At the HSE level, the (11-20) surface of wurtzite CuCl (space group P63mc) (7.4 Å film) shows a calculated E_g (direct) of 3.023 eV. Experimentally, bulk CuCl (F-43m) has a band gap of 3.4 eV (0 K).
According to HSE06@PBE, a free-standing 2D crystal of PtSnS₂Se₂ (space group Pm) (1L nanosheet) has a calculated E_g (direct) of 2.008 eV.
According to DFT-LDA, GaInAsBi (112̄0) (space group P3m1) (4.3 Å thick film) has a calculated E_g (direct) of 1.321 eV.
According to GGA-PBEsol, the (111) surface of antifluorite Li2Se (space group Fm-3m) (10.3 Å film) has a calculated E_g (direct) of 3.166 eV.
According to GGA-PBE, AlB₂N₃ (100) (space group Imm2) (6.8 Å thick film) has a calculated E_g (direct) of 2.456 eV.
According to PBE0@PBE, Al₂GaP₂N (100) (space group Imm2) (3.6 Å thick film) has a calculated E_g (direct) of 2.882 eV.
According to optB86b-vdW, AlGaN₂ (112̄0) (space group R3m) (9.4 Å thick film) has a calculated E_g (direct) of 2.125 eV.
At the GGA-PBE level, a sheet of W2S3Se (space group Cm) (2 layers) shows a calculated E_g (direct) of 1.609 eV.